Computed values

Hf2ZrTiN4Br4 (space group Fmm2), sheet, 1 layer by SCAN (remark: doubtful) -> E_vac − E_CBM 4.90 eV
CdCl2-type CoCl2, nanosheet, 4-layer by LAK -> E_vac − E_CBM 5.27 eV
(11-20) rhombohedral AgInTe2 surface (space group R3m, no. 160), 7.0 Å thick by PBE -> E_vac − E_CBM 4.49 eV
trigonal WSSe (space group P-3m1, no. 164), nanosheet, 2-layer by HSE06 -> E_vac − E_CBM 3.25 eV
(010) orthorhombic MgSiSb2 surface (space group Pna21, no. 33), 9.0 Å thick by HSE06@PBE -> E_vac − E_CBM 3.93 eV
PdSe2 (space group Pa-3), (100) surface, 6.2 Å film by r2SCAN -> E_vac − E_CBM 5.24 eV; vs expt.: PdSe2 (Pbca): electron affinity = 4.35 eV (nanostructure, 10.5 nm thick nanosheet)
(11-20) rhombohedral CdZnSeTe surface (space group R3m, no. 160), 4.3 Å thick by HSE06 -> E_vac − E_CBM 3.10 eV
(001) β-Ga2O3 surface (space group C2/m, no. 12), 22.3 Å thick by r2SCAN -> E_vac − E_CBM 5.16 eV; vs expt.: Ga2O3 (C2/m): electron affinity = 4 eV (approximate)
(11-20) rhombohedral ZnGePAs surface (space group R3m, no. 160), 4.0 Å thick by PBE -> E_vac − E_CBM 4.35 eV
(11-20) anti-CdCl2-type Cs2O surface, 8.3 Å thick by r2SCAN+D4 -> E_vac − E_CBM 0.97 eV; vs expt.: Cs2O (R-3m): electron affinity = 0.6 eV
(11-20) rhombohedral InGaPAs surface (space group R3m, no. 160), 8.1 Å thick by r2SCAN -> E_vac − E_CBM 3.89 eV
(11-20) rhombohedral InGaSbAs surface (space group R3m, no. 160), 4.3 Å thick by PBEsol -> E_vac − E_CBM 3.77 eV
(100) orthorhombic SiO2 surface (space group Pna21, no. 33), 5.1 Å thick by PBEsol -> E_vac − E_CBM 2.75 eV; vs expt.: SiO2 (amorphous): electron affinity = 0.9 eV (298 K)
trigonal CuI (space group P3m1, no. 156), nanosheet, 1 monolayer by r2SCAN+D3(BJ) -> E_vac − E_CBM 2.31 eV; vs expt.: CuI (F-43m): electron affinity = 3 eV
(11-20) trigonal ordered Cd0.5Zn0.5O surface (space group P3m1, no. 156), 10.1 Å thick by PBEsol+D3(BJ) -> E_vac − E_CBM 5.11 eV
(0001) beta-Si3N4 surface, 7.3 Å thick by WC -> E_vac − E_CBM 3.94 eV; vs expt.: Si3N4 (amorphous): electron affinity = 2.1 eV
(10-11) rhombohedral GaAlO3 surface (space group R-3, no. 148), 12.1 Å thick by optB88-vdW -> E_vac − E_CBM 4.56 eV
(11-20) trigonal In3P2As surface (space group P3m1, no. 156), 6.2 Å thick by LDA -> E_vac − E_CBM 4.87 eV
(100) orthorhombic CrCS surface (space group Pmn21, no. 31), 4.3 Å thick by PBE (remark: doubtful) -> E_vac − E_CBM 4.91 eV
ilmenite-type ZnSnO3 (space group R-3), (0001) surface, 18.7 Å film by PBEsol -> E_vac − E_CBM 5.22 eV
LiSi2N3, (110)-oriented film, about 9 Å thick, orientation given in the ordered crystal's axes, with silver in place of the outermost lithium by r2SCAN -> E_vac − E_CBM 2.48 eV
Pb2SSe (space group P4/mmm), (110) surface, 6.0 Å film by WC -> E_vac − E_CBM 3.08 eV
CdH2O2, nanosheet by LDA -> E_vac − E_CBM 2.40 eV
(11-20) rhombohedral InGaNSb surface (space group R3m, no. 160), 3.9 Å thick by PBEsol -> E_vac − E_CBM 3.65 eV
rhombohedral WSTe (space group R3m, no. 160), nanosheet, 2-layer by HSE06@PBE (remark: doubtful) -> E_vac − E_CBM 5.33 eV
(110) orthorhombic ordered Sn0.5Si0.25Ge0.25 surface (space group Imm2, no. 44), d_slab = 4.1 Å, hydrogen termination by WC -> E_vac − E_CBM 3.24 eV
(100) monoclinic YTaO4 surface (space group P21, no. 4), 5.1 Å thick by PBE -> E_vac − E_CBM 3.84 eV
monoclinic ordered MoS0.25Se1.75 (space group Cm, no. 8), nanosheet, 2-layer by HSE06@PBE (remark: doubtful) -> E_vac − E_CBM 3.46 eV
(11-20) rhombohedral InGaNAs surface (space group R3m, no. 160), 7.4 Å thick by PBE -> E_vac − E_CBM 4.39 eV
(100) trirutile MgSb2O6 surface, 7.1 Å thick by r2SCAN -> E_vac − E_CBM 6.23 eV
ordered BiBr2.5Cl0.5, nanosheet by LAK (remark: doubtful) -> E_vac − E_CBM 4.21 eV
rhombohedral ordered InTe0.5Se0.5 (space group R3m, no. 160), nanosheet, 1 monolayer by r2SCAN+D3(BJ) (remark: doubtful) -> E_vac − E_CBM 3.98 eV